Calculated properties

[DFT-HSE06] monoclinic MoS2Se2Ti in Pm (remark: doubtful: it includes the strain energy of another functional's geometry): E_form = -1.00 eV atom⁻¹
[r²SCAN+SOC] ScTiIr in Pnma, (010) surface, 8.6 Å film: DOS near E_F (about ±0.2 eV) = 1.067 states/eV per atom
[DFT-r2SCAN] Hf3TiMo4N4 in I4mm: ρ = 11.03 g/cc, avg. NN distance r_NN = 2.189 Å, unit-cell edge length a = 4.465 Å, unit-cell parameter c = 15.46 Å, average distance from Hf to its 5 nearest neighbors = 2.235 Å, average distance from Ti to its 5 nearest neighbors = 2.225 Å
[DFT-HSE06] Mg2AgGaS4 in Fmm2: V/N = 22.2 Å3/atom
[DFT-PBEsol] Cu2LaSbSn, (110)-oriented slab, thickness ≈ 9 Å, indexed as {100} in the underlying tetragonal cell, Ag substituted for the outermost Cu (remark: doubtful): DOS near E_F (about ±0.2 eV) = 0.442 states/eV per atom
[DFT-r2SCAN] monoclinic HfMg3N6Ti2 in C2/m: E_form = -1.58 eV atom⁻¹
[r²SCAN+SOC] hexagonal BaInPt2 in P6_3/mmc, Sr_Ba, 1 out of 8 (remark: doubtful): DOS near E_F (about ±0.4 eV) = 0.384 states/eV per atom
[DFT-PBEsol] KMnO4 (permanganate of potash), (001)-oriented slab, ~11 Å thick, outermost O replaced by S: avg. NN distance r_NN = 1.837 Å, vertical distance between the top and bottom atoms = 11.36 Å, first-neighbor distance from a substitutional site to the film's host atoms = 2.006 Å